Computed values

crystal & case & method & remark & onset of the O K-edge absorption (where the cross-section reaches 0.25 Mb) [eV] & centroid of the O K-edge absorption (over 528 to 548 eV) [eV] & peak energy of the O K-edge absorption (1st of 2 peaks) [eV] & peak energy of the O K-edge absorption (2nd of 2 peaks) [eV] \\
\hline
low-density amorphous structure of InGaZnO₄ at 5.53 grams per cubic centimetre & O atom (neighbours In at 2.03 Å (which has 5 O), In at 2.09 Å (6 O), In at 2.16 Å (4 O); 3.35 Å from the defect) at an O vacancy (charge 0; the missing O was bonded to 3 In and 1 Ga; nearest metals In at 1.7 Å, Ga at 1.8 Å, In at 2.4 Å, In at 2.6 Å and Zn at 3.3 Å), 1 eV broadening, energy scale calibrated to ZnO's measured peak & r2SCAN with half a core hole & such values missed their lab check; a learned potential made the glass & 531.16 & 538.43 & 533.2 & 540.1 \\